Simulation summary

crystal, system, method, remark, Fermi contact term for ⁶⁹Ga [MHz], axial hyperfine coupling constant b of ⁶⁹Ga (with A∥ = a + 2b) [MHz]
wurtzite GaN, "In_Ga-Li_Ga pair, charge -1, spin 1/2, about Cs symmetry, nucleus: Ga with 4 N at 1.88 to 1.97 Å, 3.85 Å from the atom with the most spin, mean of 2 alike", r2SCAN on HSE06 geometries, the isotropic part lacks core polarization; in a test radical the isotropic part was over 25% off the all-electron value, -14.9, 0.38